amorphous Al74Ge15Nb11 oxide / r²SCAN (remark: a learned potential made the glass) / ε_s 9.36
amorphous In90Mg10 oxide / r²SCAN (remark: a learned potential made the glass) / ε_s 15.2
In2O3-Ga2O3 glass (34 mol% Ga2O3, balance In2O3) / r2SCAN+rVV10 (remark: a learned potential made the glass) / density 6.400 g/cm3 / Young's modulus E 115 GPa / average number of nearest neighbors per cation 5.28 / average bond length d_avg 2.081 Å / ΔE_f -1.86 eV atom⁻¹
amorphous Si85N15 at 2.255 g/cm³ / r2SCAN with HSE06's shift (remark: a learned potential made the glass; this method failed a lab check: refractive index) / refractive index (633 nm) 3.999
Al2O3–SiO2–B2O3 glass (54.4 mol% Al2O3, 40 mol% SiO2, 5.6 mol% B2O3) / r2SCAN+rVV10 (remark: a learned potential made the glass) / density 2.849 g/cm3 / Young's modulus E 112 GPa / average number of nearest neighbors per cation 4.31 / average bond length d_avg 1.746 Å / ΔE_f -3.07 eV atom⁻¹
Si0.78Al0.22O0.89N0.67 glass / r²SCAN (remark: a learned potential made the glass) / ε_s 7.09
Si0.51Sr0.3Zr0.19O1.26N0.29 glass / r²SCAN (remark: a learned potential made the glass) / ε_s 10.4
amorphous In37Si28Zn27Hf8 oxide / r²SCAN (remark: a learned potential made the glass) / ε_s 11.5
Al2O3–HfO2–SrO–SiO2 glass (24.2 mol% Al2O3, 32.3 mol% HfO2, 23.6 mol% SrO, 19.9 mol% SiO2) / r²SCAN (remark: a learned potential made the glass) / ε_s 11.8
SiO2–MgO–Al2O3–TiO2 glass (57 mol% SiO2, 25.7 mol% MgO, 11.7 mol% Al2O3, 5.6 mol% TiO2) / r2SCAN+rVV10 (remark: a learned potential made the glass) / density 2.662 g/cm3 / Young's modulus E 83.8 GPa / average number of nearest neighbors per cation 4.28 / average bond length d_avg 1.782 Å / ΔE_f -3.02 eV atom⁻¹
SiO2–Sc2O3 glass (83 mol% SiO2, 17 mol% Sc2O3) / a learned potential / density 2.563 g/cm3 / number density n 70.33 atoms/nm³ / coordination number averaged over all cations 4.412
Al0.56Hf0.44O1.41N0.21 glass / r²SCAN (remark: a learned potential made the glass) / ε_s 15.5
amorphous B54Si32Zn14 oxide / r2SCAN+rVV10 (remark: a learned potential made the glass) / density 2.382 g/cm3 / Young's modulus E 40.8 GPa / average number of nearest neighbors per cation 3.46 / average bond length d_avg 1.554 Å / ΔE_f -2.56 eV atom⁻¹
amorphous Y87Si8Ti5 oxide / r2SCAN with HSE06's shift (remark: a learned potential made the glass) / theoretical optical band gap E_g from the Tauc plot 4.95 eV / refractive index (633 nm) 1.970
HfO2-Ta2O5 glass (molar ratio 90.7:9.3) / r²SCAN (remark: a learned potential made the glass) / ε_s 18.4
GeO2–La2O3–TeO2 glass (73.8 mol% GeO2, 2.6 mol% La2O3, 23.6 mol% TeO2) / r2SCAN with HSE06's shift (remark: a learned potential made the glass) / theoretical optical band gap E_g from the Tauc plot 4.24 eV / refractive index (633 nm) 1.809